At the PBEsol ΔSCF on r2SCAN geometries level, Ru in an interstitial position in monoclinic hafnium oxide [P2_1/c, No. 14] (charge 0, atom: Ru with 4 O at 2.08 to 2.11 Å and 3 Hf at 2.46 to 2.84 Å, part of the defect) (remark: such values missed their lab check, which had only other elements) shows a Ru 3d core-level binding energy shift relative to substitutional Ru on the Hf site in charge state -2 of -0.59 eV.